Computed values

r2SCAN+rVV10 predicts that a shorted thin-film capacitor of wurtzite-structured Ga0.67Sc0.33N(0001) with Ti-terminated TiN(111) as top and bottom electrodes (8 cation planes thick, ordered alloy with zigzag chains of the rarer cation, rock-salt TiN strained to fit the film, single domain, at the interface that the polarization points toward) (remark: not checked against measurements; an interface reacted; the film reconstructed here) has an areal density of contacts from the film's N to the electrode's Ti of 31.7 per nm², a shortest length of contacts from the film's N to the electrode's Ti of 1.98 Å, a mean length of contacts from the film's N to the electrode's Ti of 2.03 Å, an areal density of contacts from the film's Ga to the electrode's Ti of 21.1 per nm², a shortest length of contacts from the film's Ga to the electrode's Ti of 2.72 Å and a mean length of contacts from the film's Ga to the electrode's Ti of 3.11 Å.